Computed values

a (001) superlattice of anatase TiO2 and SnO2 (2 and 1 cation planes in turn, stress-free) was studied in HSE06 on r2SCAN+rVV10 geometries (remark: not checked against measurements), where its energy relative to 0.667 anatase TiO2 + 0.333 rutile SnO2 equals 151.0 meV per formula unit.